Simulation summary

Within PBEsol, the Σ27 (552)[1-10] symmetric tilt grain boundary in fcc Ir (remark: the same calculation in r2SCAN missed its lab check) is found to have a grain boundary energy of 1.640 J/m².

Within PBEsol, the (305)[010] symmetric tilt grain boundary in C11b WSi2 (remark: not checked against measurements; a lower structure may exist) is found to have a grain boundary energy of 2.070 J/m².

Within RPBE, the Σ73 (981)[-111] symmetric tilt grain boundary in bcc W (remark: the same calculation in r2SCAN missed its lab check) is found to have a grain boundary energy of 1.748 J/m².

the Σ3 (110)/(114)[1-10] asymmetric tilt grain boundary in fcc Al was studied in r2SCAN (remark: this method missed its lab check), where its grain boundary energy equals 0.368 J/m² and its excess volume per area equals 0.24 Å.

Within r2SCAN, the Σ85 (760)[001] symmetric tilt grain boundary in fcc Rh (remark: this method missed its lab check; a lower structure may exist; may depend on the cell's size) is found to have a grain boundary energy of 1.078 J/m² and an excess volume per area of 0.15 Å.

the Σ9 (110)/(-7-78)[1-10] asymmetric tilt grain boundary in bcc Mo was studied in RPBE (remark: the same calculation in r2SCAN missed its lab check), where its grain boundary energy equals 2.028 J/m².

Within r2SCAN, the Σ3 (22-1)/(001)[1-10] asymmetric tilt grain boundary in rock-salt TiN (remark: not checked against measurements) is found to have a grain boundary energy of 2.3 J/m² and an excess volume per area of 0.59 Å.

Within PBEsol, Ru (hcp) bicrystal with a (30-32) symmetric tilt boundary, rotation axis [1-210] (remark: the same calculation in r2SCAN missed its lab check) is found to have a grain boundary energy of 1.774 J/m².

Within RPBE, the Σ27 (115)[1-10] symmetric tilt grain boundary in fcc Cu (remark: the same calculation in r2SCAN missed its lab check; may depend on the cell's size) is found to have a grain boundary energy of 0.618 J/m².

Within PBEsol, the asymmetric 52.2° grain boundary (5 -11 3)/(-5 -9 7) (Σ31) in CsCl-type RhAl (remark: not checked against measurements; may depend on the cell's size) is found to have a grain boundary energy of 1.65 J/m².

the Sigma 17 (223)[1-10] symmetrical tilt GB in MgO with the NaCl structure was studied in HSE06 (remark: not checked against measurements), where its grain boundary energy equals 2.343 J/m².

Within PBEsol, the Σ9 (221)[1-10] symmetric tilt grain boundary in diamond-cubic Si (remark: not checked against measurements) is found to have a grain boundary energy of 0.182 J/m².

the asymmetric 35.4° grain boundary (1 -4 1)/(-11 -4 5) (Σ27) in CsCl-type ScAl was studied in RPBE (remark: not checked against measurements; a lower structure may exist; may depend on the cell's size), where its grain boundary energy equals 0.6 J/m².

Within r2SCAN, the (41-53) twin interface in WC with the WC-type structure (remark: not checked against measurements) is found to have a grain boundary energy of 4.048 J/m² and an excess volume per area of 0.22 Å.

Within r2SCAN, the (413) twin plane boundary in C11b-phase MoSi2 (remark: not checked against measurements) is found to have a grain boundary energy of 2.188 J/m² and an excess volume per area of 0.20 Å.

the asymmetric 52.2° grain boundary (5 -11 3)/(-5 -9 7) (Σ31) in CsCl-type RuAl was studied in PBEsol (remark: not checked against measurements; a lower structure may exist), where its grain boundary energy equals 1.72 J/m².